According to r2SCAN, an O atom (bonded to 2 In, 1 Ga and 1 Zn; 3.76 Å from the defect) at interstitial H (charge -1; as a hydroxyl; nearest metals Zn at 2.4 Å, In at 2.7 Å, In at 2.8 Å, Ga at 2.8 Å and Ga at 3.0 Å) in non-crystalline In–Ga–Zn oxide with [In]:[Ga]:[Zn] = 1:3:2 (remark: not checked against measurements; a learned potential made the glass; it may ionize in a larger cell; metals trap two of the electrons, and in HSE06 such forms are almost never as stable as charge +1; without the cell's charged background, about 0.2 eV higher per unit of positive charge; with the core hole its sign may differ) has an initial-state O 1s core-level shift (CLS) from the mean O binding energy in the defect-free film of -0.18 eV and an O 1s binding energy shift in the initial-state approximation, relative to the same atom without the defect of -0.40 eV.